rev-vdW-DF2 run on subsurface interstitial H under the Ru/Si-terminated CsCl-type RuSi(110) surface, 1.4 H atoms/nm², most stable site up to 2.15 Å deep finished: lowest of the three H normal-mode frequencies in a rigid host = 369 cm^-1, wavenumber ν̃ of the second highest of three localised hydrogen vibrations in a static lattice = 789 cm^-1, wavenumber ν̃ of the highest of three localised hydrogen vibrations in a static lattice = 896 cm^-1